We ran DD-RSH-CAM on Rb3CuI2 in Immm, orthorhombic and found that its calculated band gap is 3.7 eV.